At the PBEsol on HSE06 geometries level, Mg on Hf's site next to Sn on Hf's site in monoclinic HfO2 (P21/c) (charge -1, spin 1/2, about C1 symmetry, nucleus: O with 2 Hf at 1.97 to 2.06 Å and 1 Mg at 2.01 Å, 2.77 Å from the atom with the most spin) (remark: this charge is never the stable one) shows an isotropic ¹⁷O HFCC of -4.34 MHz, an anisotropic ¹⁷O hyperfine coupling constant b (A∥ = a + 2b) of -7.80 MHz, a CQ(¹⁷O) of 1.10 MHz and a net spin within the atom's Voronoi cell of 0.050 electrons. According to DD-PBE0 on HSE06 geometries, La on Zr's site next to W on Hf's site in HfZrO4 (Pc) (polar orthorhombic phase, Hf and Zr in alternate (001) planes, charge -2, spin 3/2, about C1 symmetry, nucleus: O with 2 Zr at 2.01 to 2.14 Å and 1 W at 2.06 Å, 2.06 Å from the atom with the most spin) has an isotropic ¹⁷O HFCC of -3.97 MHz, an anisotropic ¹⁷O hyperfine coupling constant b (A∥ = a + 2b) of 2.08 MHz and a net spin within the atom's Voronoi cell of 0.112 electrons. According to r2SCAN on HSE06 geometries, the vacancy-hydrogen pair (V_O–H_i) in theta-aluminum oxide (charge 0, spin 1/2, on the O site with 3 Al at a mean 1.79 Å, about Cs symmetry, nucleus: O with 3 Al at 1.76 to 1.86 Å, 1.76 Å from the atom with the most spin, mean of 2 alike) (remark: this charge is never the stable one; in a test radical the isotropic part was over 25% off the all-electron value) has an isotropic ¹⁷O HFCC of -49.8 MHz and an anisotropic ¹⁷O hyperfine coupling constant b (A∥ = a + 2b) of -5.56 MHz. At the PBEsol on HSE06 geometries level, the calcium-lithium pair (Ca_Ga–Li_Ga) in beta-gallium(III) oxide (charge -2, spin 1/2, on the Ga site with 4 O at a mean 1.84 Å and the Ga site with 6 O at a mean 2.00 Å, about C1 symmetry, nucleus: O with 3 Ga at 1.84 to 1.96 Å, 2.76 Å from the atom with the most spin) shows an isotropic ¹⁷O HFCC of 0.06 MHz, an anisotropic ¹⁷O hyperfine coupling constant b (A∥ = a + 2b) of -3.06 MHz, a CQ(¹⁷O) of 6.91 MHz and a net spin within the atom's Voronoi cell of 0.016 electrons. According to DD-PBE0 on HSE06 geometries, the nitrogen-vacancy pair (N_O–V_In) in IGZO (InGaZnO4) (No. 10) (Ga and Zn ordered in rows, charge +1, spin 1/2, on the In site with 6 O at a mean 2.19 Å and the O site with 1 Ga and 3 In at a mean 2.15 Å, about C1 symmetry, nucleus: O with 1 N at 1.38 Å, 1 Ga at 2.11 Å and 2 In at 2.42 to 2.44 Å, 1.38 Å from the atom with the most spin) has an isotropic ¹⁷O HFCC of -11.7 MHz, an anisotropic ¹⁷O hyperfine coupling constant b (A∥ = a + 2b) of -19.5 MHz, a CQ(¹⁷O) of -10.8 MHz and a net spin within the atom's Voronoi cell of 0.103 electrons. At the HSE06 level, the lanthanum-vacancy pair (La_Hf–V_O) in hafnon (hafnium orthosilicate) (charge -2, spin 1/2, about Cs symmetry, nucleus: O with 1 Si at 1.72 Å and 2 Hf at 2.07 to 2.19 Å, 4.34 Å from the atom with the most spin, mean of 2 alike) shows an isotropic ¹⁷O HFCC of -23.2 MHz, an anisotropic ¹⁷O hyperfine coupling constant b (A∥ = a + 2b) of -2.41 MHz, a CQ(¹⁷O) of 2.52 MHz, an asymmetry parameter η of 0.81, a net spin within the atom's Voronoi cell of 0.019 electrons and a s-orbital spin population in the atom's PAW sphere of 0.002 electrons. According to r2SCAN on HSE06 geometries, the fluorine-gallium pair (F_O–Ga_Zr) in monoclinic zirconium dioxide (charge +1, spin 1/2, on the O site with 3 Zr at a mean 2.09 Å, about C1 symmetry, nucleus: O with 3 Zr at 2.04 to 2.19 Å, 2.8 Å from the atom with the most spin) (remark: a lower, rearranged state exists; in a test radical the isotropic part was over 25% off the all-electron value) has an isotropic ¹⁷O HFCC of -8.48 MHz and an anisotropic ¹⁷O hyperfine coupling constant b (A∥ = a + 2b) of -7.53 MHz. At the DD-PBE0 on HSE06 geometries level, vanadium (V, which isn't a vacancy) on Mg's site in MgO (Fm-3m) (charge +2, spin 1/2, about D4h symmetry, nucleus: O with 6 Mg at 2.06 to 2.12 Å, 4.68 Å from the atom with the most spin, mean of 8 alike) shows an isotropic ¹⁷O HFCC of -0.20 MHz, an anisotropic ¹⁷O hyperfine coupling constant b (A∥ = a + 2b) of -0.17 MHz, a CQ(¹⁷O) of -0.18 MHz and a net spin within the atom's Voronoi cell of 0.000 electrons. At the DD-PBE0 on HSE06 geometries level, Cu on Zn's site next to interstitial Li in wurtzite ZnO (P63mc) (charge +1, spin 1/2, about C1 symmetry, nucleus: O with 1 Cu at 1.87 Å and 3 Zn at 1.97 to 2.00 Å, 1.87 Å from the atom with the most spin) shows an isotropic ¹⁷O HFCC of -9.49 MHz, an anisotropic ¹⁷O hyperfine coupling constant b (A∥ = a + 2b) of -11.3 MHz, a CQ(¹⁷O) of -1.08 MHz and a net spin within the atom's Voronoi cell of 0.060 electrons. According to DD-PBE0 on HSE06 geometries, the fluorine-zirconium pair (F_O–Zr_La) in hexagonal lanthana (charge +1, spin 1/2, on the O site with 6 La at a mean 2.73 Å, about C1 symmetry, nucleus: O with 1 Zr at 2.16 Å and 3 La at 2.49 to 2.64 Å, 2.16 Å from the atom with the most spin) has an isotropic ¹⁷O HFCC of -14.4 MHz, an anisotropic ¹⁷O hyperfine coupling constant b (A∥ = a + 2b) of -1.79 MHz, a CQ(¹⁷O) of -0.69 MHz and a net spin within the atom's Voronoi cell of 0.020 electrons. At the DD-PBE0 on HSE06 geometries level, Zr on Si's site next to interstitial K in alpha-quartz SiO2 (P3221) (charge 0, spin 1/2, about C1 symmetry, nucleus: O with 2 Si at 1.62 Å, 3.31 Å from the atom with the most spin) (remark: this charge is never the stable one) shows an isotropic ¹⁷O HFCC of -12.8 MHz, an anisotropic ¹⁷O hyperfine coupling constant b (A∥ = a + 2b) of -0.78 MHz, a CQ(¹⁷O) of -5.44 MHz and a net spin within the atom's Voronoi cell of 0.015 electrons. According to DD-PBE0 on HSE06 geometries, the calcium-hafnium pair (Ca_Y–Hf_Y) in cubic yttria (No. 206) (charge +1, spin 1/2, on the Y site with 6 O at a mean 2.28 Å and the Y site with 6 O at a mean 2.28 Å, about C1 symmetry, nucleus: O with 4 Y at 2.26 to 2.35 Å, 2.83 Å from the atom with the most spin) has an isotropic ¹⁷O HFCC of -8.68 MHz, an anisotropic ¹⁷O hyperfine coupling constant b (A∥ = a + 2b) of -11.1 MHz, a CQ(¹⁷O) of -1.62 MHz and a net spin within the atom's Voronoi cell of 0.064 electrons. At the r2SCAN on HSE06 geometries level, F on O's site next to Y on Ge's site in α-quartz GeO2 (P3121) (charge -1, spin 1/2, about C1 symmetry, nucleus: O with 2 Ge at 1.73 to 1.78 Å, 1.78 Å from the atom with the most spin) (remark: this charge is never the stable one; in a test radical the isotropic part was over 25% off the all-electron value) shows an isotropic ¹⁷O HFCC of -62.4 MHz and an anisotropic ¹⁷O hyperfine coupling constant b (A∥ = a + 2b) of -8.29 MHz.